reaction Mo((CH3)3CN)N* → Mo((CH3)3CN)* + N* on Mo/N-terminated β-Mo2N(001)
functional: rev-vdW-DF2
dTS(Mo-N), breaking bond: 2.78 Å
rigid-slab imaginary frequency at the first-order saddle point, given as a positive number: 65 cm^-1
net Bader charge on the adsorbate in the activated complex: -1.21 e
ZPE correction to the forward barrier: -0.02 eV